{"formula": "cadmium zirconium fluoride (CdZrF6)", "sg": "P-31c, trigonal", "case": "-1% biaxial strain parallel to (0001)", "xc": "TM", "theoretical lowest direct band-gap energy E_dir [eV]": 5.991}